First-principles data

crystal & case & theory & total outer-water charge (IAO) [e] \\
\hline
aqueous species BaBr(H2O)8⁺ & capped square antiprismatic, singlet & ωB97M-V/SMD//B3LYP-D4 with 12 explicit outer waters & 0.31 \\
[Pt(C6H5N3)(OH)4(H2O)](aq) & octahedral, singlet, ligand bound by 1 ring N, protonated at ring N; ligand, in any protonation state: benzotriazole & ωB97M-V/SMD//B3LYP-D4 with 12 explicit outer waters & -0.11 \\
[Co(C2H8N2)2(H2O)2]3+ (solvent: water) & octahedral, singlet, ligand bound by 4 amine N; ligand, in any protonation state: ethylenediamine & ωB97M-V/SMD//B3LYP-D4 with 12 explicit outer waters & 0.49 \\
aqueous [MoO2(C2HO4)(C2H2O4)(C2O4)]⁻ & octahedral, singlet, ligand bound by 4 carboxyl O, protonated at carboxyl O ×3; ligand, in any protonation state: oxalate & ωB97M-V/SMD//B3LYP-D4 with 12 explicit outer waters & 0.20 \\